Simulation summary

Task: estimate the LAK on r2SCAN geometries result for an O atom (bonded to 2 In and 2 Ga at 1.86 to 2.40 Å) in amorphous InGaZnO4 (cooled at 3 K/ps) (defect-free, quenched sample 4) (remark: such values missed their lab check; a learned potential made the glass).
Answer: nuclear quadrupole coupling constant C_Q of ¹⁷O 4.27 MHz